Computed values

formula, symmetry, functional, remark, energy per atom referenced to the P42/m structure [meV/atom]
PtO, "P6₃mc, hexagonal", hybrid DFT (HSE06), doubtful: it includes the strain energy of another functional's geometry, 754.9